DFT results

compound  symmetry  case  method  remark  result
NbWS4  No. 8  vanadium dopant on a Nb site (site 1 of 2), 1 out of 6  MS-PBEl  -  electronic density of states near the Fermi level (within about 0.4 eV) 0.260 states/eV per atom; spin polarization ratio near the Fermi energy -14.73 %; total spin magnetic moment of the cell 3.042 μB; highest spin magnetic moment among all atomic sites 1.371 μB
LaNi2O4  No. 15  Ba dopant on a La site (Ba(La)), 1 out of 4  GGA-PBEsol  doubtful: the cell isn't fully relaxed  electronic density of states near the Fermi level (within about 0.4 eV) 0.619 states/eV per atom; spin polarization ratio near the Fermi energy -58.11 %; total spin magnetic moment of the cell 5 μB; highest spin magnetic moment among all atomic sites 0.469 μB
ScCu9Al2  No. 12  neutral Al on the Cu site (Al(Cu)) (7-fold site), 36-atom host supercell  GGA-PBEsol  -  electronic density of states near the Fermi level (within about 0.4 eV) 0.448 states/eV per atom
ordered Zr0.375Ti0.625Si  No. 6  Ag dopant on a Ti site (Ag(Ti)) (site 5 of 5), dopant: Ag, 20%  r²SCAN  -  electronic density of states near the Fermi level (within about 0.4 eV) 0.478 states/eV per atom
ScTi2VO6  No. 146  neutral Ti self-interstitial (Ti(i)), 40-atom host supercell  DFT-LDA  -  electronic density of states near the Fermi level (within about 0.4 eV) 0.473 states/eV per atom; spin polarization ratio near the Fermi energy -17.88 %; total spin magnetic moment of the cell 4.437 μB; highest spin magnetic moment among all atomic sites 1.764 μB
La6RuIr2Rh  R3  neutral Rh interstitial, 30-atom cell  vdW-DF2  -  electronic density of states near the Fermi level (within about 0.4 eV) 0.537 states/eV per atom
Nb5VMo6Si4  C2  -  TASK  -  electronic density of states near the Fermi level (within about 0.4 eV) 0.400 states/eV per atom
Ba8RhPt3  No. 166  neutral Ba self-interstitial (Ba(i)), 24-atom host supercell  r2SCAN+D3(BJ)-ATM  -  electronic density of states near the Fermi level (within about 0.4 eV) 0.719 states/eV per atom